DFT results

gas-phase DEA reaction SnCl2I + e⁻ → SnClI⁻ + Cl
functional: CCSD(T)//ωB97X-D3(BJ)
remark: not checked against measurements
thermodynamic threshold energy at 0 K: 0.17 eV

gas-phase reaction RhH(CO)4 → RhH(CO)3 + CO
functional: a collision-limit estimate on r2SCAN-D4//PBE0-D3(BJ) with Lindemann falloff
remark: not checked against measurements
log10 of the upper-bound first-order rate constant (s⁻¹) at 300 °C under 100 Pa of N2: 5.5